Calculations on stannite-type ZnCu2SiS4 with PET-OMAD-S (machine-learned potential) yield a K0 of 88 GPa.

Calculations on Cu3Ru5 [P-6m2] with DFT-PBEsol yield a K0 of 254 GPa.

With MACE-MPA-0 (machine-learned potential), we obtain for BiCa2SbO6 [R-3] a K0 of 120 GPa.

With DFT-PBEsol, we obtain for MgCa3Te4 [Pm-3m] a K0 of 42 GPa.

Calculations on InPt2Mg [P4/mmm] with hybrid DFT (HSE06) yield a K0 of 153 GPa.

With DFT (r2SCAN), we obtain for IrRuTiMg [F-43m] a K0 of 200 GPa.

Calculations on SnMgBa4 [P4/mmm] with DFT-PBEsol yield a K0 of 14 GPa.

With DFT (r2SCAN), we obtain for Zn6S2Te3Se [Cm] a K0 of 59 GPa.

With MACE-MPA-0 (machine-learned potential), we obtain for SnCuRhZr [F-43m] a K0 of 159 GPa.

With PET-OMAD-S (machine-learned potential), we obtain for MoZr4 [I4/m] a K0 of 91 GPa.

With MACE-MPA-0 (machine-learned potential), we obtain for GaAl2Co2Si [Imma] a K0 of 118 GPa.

With MACE-MPA-0 (machine-learned potential), we obtain for BaSrO4 [C2/m] a K0 of 81 GPa.